{"formula": "reactant complex of the gas-phase protolysis TaHCp2(OH)2 + H2O → TaCp2(OH)3 + H2", "case": "singlet", "xc": "ωB97X-D3(BJ)", "interatomic distance R(Ta-H) for the bond cleaved during the reaction [angstrom]": 1.76, "Ta-H Mayer bond order (bond broken by the reaction)": 0.91, "interatomic distance R(H-O) for the bond cleaved during the reaction [angstrom]": 0.99, "H-O Mayer bond order (bond broken by the reaction)": 0.94, "r(Ta–O) for the bond made in the reaction [angstrom]": 3.84, "Mayer bond order of the Ta–O bond formed in the reaction": 0.00}
{"formula": "the gas-phase protolysis TaH3Cp2 + PH3 → TaH2(PH2)Cp2 + H2", "xc": "ωB97X-D3(BJ)", "distance between the Ta and H atoms of the reacting bond in the first reactant [angstrom]": 1.77, "Mayer bond order of the first reactant's reacting tantalum–hydrogen bond": 0.92, "first reactant's Hirshfeld charge on tantalum [e]": 0.25, "length of the reacting H–P bond in the second reactant [angstrom]": 1.42, "H–P Mayer bond order in the second reactant (reacting bond)": 0.98}
{"formula": "gas-phase insertion TaH3Cp2 + SiCl2 → TaH2(SiHCl2)Cp2", "xc": "ωB97X-D3(BJ)", "Ta···H distance for the cleaved bond in the product [angstrom]": 3.45, "Ta–H Mayer bond order in the product (broken bond)": 0.00, "length of the new tantalum–silicon bond in the reaction product [angstrom]": 2.52, "product Mayer bond order for the newly created Ta–Si bond": 0.94, "length of the new silicon–hydrogen bond in the reaction product [angstrom]": 1.48, "product Mayer bond order for the newly created Si–H bond": 0.94}